At the the study of doping limits (r2SCAN, against HSE06's band edges) level, Li2ZnSnS4 [Pc] shows an n-type Fermi-level pinning position below the conduction band edge of 0.97 eV and a p-type Fermi-level pinning energy above the valence-band maximum of 0.89 eV. At the the study of doping limits (r2SCAN, against HSE06's band edges) level, Sc3Al5O12 [Ia-3d] shows an n-type Fermi-level pinning position below the conduction band edge of -0.12 eV and a p-type Fermi-level pinning energy above the valence-band maximum of 1.24 eV.